HSE06 ΔSCF on r2SCAN+rVV10 geometries gives an N atom (in C10H29N4Ta; bonded to H, 2 C and Ta; donating an H bond to O; one of 2 alike) of reacted Ta(NtBu)(NMe2)3 (turned into C10H29N4Ta (with H2 from the slab, on O)) on α-cristobalite SiO2(101) with 4.9 single silanols per nm² (coverage 0.61 per nm²) (remark: not checked against measurements; other products may be lower) a core-level N 1s binding-energy shift (relative to N bonded to 2 C and Ta in gaseous Ta(NtBu)(NMe2)3) of 2.38 eV.